Simulation summary

Within r2SCAN+U, FeSb2O6 [P4_2/mnm, #136] is found to have a maximum local spin magnetic moment μ_spin within a sphere of 3.47 μB and a min E(other magnetic orders) − min E(altermagnetic orders) of -6.1 meV per magnetic atom.
Na4Sc3AlO8 [R-3m, #166] was studied in r2SCAN+SOC, where its hole-band spin splitting equals 0.00 meV, its α (VB spin splitting) equals 0.00 eV Å, its spin splitting of the conduction band equals 0.00 meV and its spin-splitting strength α in the conduction band equals 0.00 eV Å.